Computed values

1. NaMgZn₂GaO₅ (P2₁, no. 4): r2SCAN mass per unit volume 4.44 g/cm3, energy relative to the most stable decomposition products 40 meV atom⁻¹, cohesive energy 4.29 eV per atom
2. Mg2Sn5Te8 (R-3m), (0001) surface: r2SCAN workfunction 6.26 eV
3. YB3O6 (C2): r2SCAN mass per unit volume 3.05 g/cm3, energy relative to the most stable decomposition products 37 meV atom⁻¹, cohesive energy 6.90 eV per atom
4. ZrTa2Si2C2 (R-3m): r2SCAN magnetic moment per atom 0.00 μB per atom
5. CuHgBe2GaTe5 (C2221): r²SCAN+rVV10 mass per unit volume 6.20 g/cm3, energy relative to the most stable decomposition products 32 meV atom⁻¹, cohesive energy 3.12 eV per atom
6. LiGaTe2 (P3m1): HSE06 calculated VBM–CBM gap 0.42 eV; vs observed: LiGaTe2 (chalcopyrite, I-42d): band gap 2.31 eV
7. Cu₂Hg₃BeAl₂Te₈ (P4̄, no. 81), H interstitial: r²SCAN+rVV10, against HSE06's band edges depth of the donor charge transition level from the CBM 0.85 eV, defect acceptor level above the valence band edge 0.56 eV, deepest defect transition level, from the nearer of the VBM and CBM 0.56 eV, formation energy of interstitial H⁺ with the Fermi level at the valence band maximum 1.25 eV
8. Ta₅PtZn₂ (P4̄m2, no. 115), neutral Zn vacancy, Zn-rich: r2SCAN E_form 2.93 eV